Zr3C2Te in R3m; DFT-r2SCAN; total magnetic moment per atom 0.00 μB per atom
V<sub>2</sub>Mo<sub>3</sub>Te<sub>10</sub> in C2/m, #12; vdW-DF-cx; total magnetic moment per atom 0.00 μB per atom
BiInS<sub>3</sub> in Pm, #6; r²SCAN+rVV10; total magnetic moment per atom 0.00 μB per atom
K<sub>2</sub>Ta<sub>5</sub>N<sub>8</sub> in P2/m, #10; DFT-r2SCAN; total magnetic moment per atom 0.00 μB per atom
CdGeO3 ilmenite in R-3; DFT-r2SCAN; total magnetic moment per atom 0.00 μB per atom
Sc3BC3 in P4/mmm; r²SCAN+rVV10; total magnetic moment per atom 0.00 μB per atom
Zr2Cu2As3 in P63/mmc; DFT-r2SCAN; total magnetic moment per atom 0.00 μB per atom
W<sub>4</sub>O<sub>13</sub> in P1, #1; DFT-r2SCAN; total magnetic moment per atom 0.00 μB per atom
Sc4ZrC4 in I4/m; DFT-r2SCAN (remark: the magnetic order is undecided); total magnetic moment per atom 0.09 μB per atom
Mg<sub>3</sub>Be<sub>4</sub>Te<sub>7</sub> in P3m1, #156; r²SCAN+rVV10; total magnetic moment per atom 0.00 μB per atom
Ba<sub>2</sub>O(O<sub>2</sub>) in Pbcn, #60; DFT-r2SCAN; total magnetic moment per atom 0.00 μB per atom
Gd<sub>2</sub>Si<sub>2</sub>O<sub>7</sub> in C2/m, #12; r²SCANh; total magnetic moment per atom 0.00 μB per atom
CeSc<sub>6</sub>In<sub>9</sub>(BO<sub>3</sub>)<sub>16</sub> in R-3, #148; DFT-HSE06 (remark: the magnetic order is undecided); total magnetic moment per atom 0.01 μB per atom
Sc<sub>3</sub>ThZrCN<sub>4</sub> in Cm, #8; DFT-r2SCAN; total magnetic moment per atom 0.00 μB per atom
ordered Sc<sub>0.5</sub>Al<sub>0.5</sub>N in P3m1, #156; DFT-r2SCAN; total magnetic moment per atom 0.00 μB per atom
Y8Ir in P-3m1; DFT-PBEsol; total magnetic moment per atom 0.00 μB per atom
Pt5InSi in P4/mmm; DFT-r2SCAN; total magnetic moment per atom 0.00 μB per atom
Sr<sub>3</sub>Y<sub>8</sub>CrF<sub>32</sub> in Cm, #8; r²SCAN0 (remark: the magnetic order is undecided); total magnetic moment per atom 0.09 μB per atom
Mg<sub>2</sub>In<sub>3</sub>Te<sub>4</sub> in P-3m1, #164; r²SCAN+rVV10; total magnetic moment per atom 0.00 μB per atom
Rb<sub>3</sub>BiO<sub>3</sub> in P2<sub>1</sub>3, #198; DFT-HSE06; total magnetic moment per atom 0.00 μB per atom
WO<sub>3</sub> in P2<sub>1</sub>/c, #14; DFT-r2SCAN; total magnetic moment per atom 0.00 μB per atom
SrHg<sub>2</sub>In in Cmcm, #63; r²SCAN+rVV10; total magnetic moment per atom 0.00 μB per atom
Cr<sub>3</sub>Ir<sub>2</sub>Au<sub>2</sub> in I4/mmm, #139; DFT-r2SCAN; total magnetic moment per atom 0.00 μB per atom
NiSe<sub>2</sub>O<sub>7</sub> in P2<sub>1</sub>, #4; r²SCAN+U+rVV10; total magnetic moment per atom 0.00 μB per atom